amorphous phase of InGaZnO4 (270 K/ps quench), O atom (neighbours Zn at 1.88 Å (which has 3 O), In at 2.04 Å (3 O), In at 2.08 Å (5 O); 2.81 Å from the defect) at an O vacancy holding one H (charge 0; as H on metal; the missing O was bonded to 1 In, 1 Ga and 2 Zn; nearest metals Ga at 1.9 Å, Zn at 2.4 Å, Zn at 2.5 Å, In at 2.9 Å and Ga at 3.4 Å)
functional: LAK on r²SCAN geometries
remark: not checked against measurements; a learned potential made the glass; this form is never the stable one in HSE06
isotropic ¹⁷O hyperfine coupling: -31.8 MHz
principal ¹⁷O hyperfine value (smallest in size): -22.1 MHz
principal ¹⁷O hyperfine value (middle in size): -22.6 MHz
principal ¹⁷O hyperfine value (largest in size): -50.8 MHz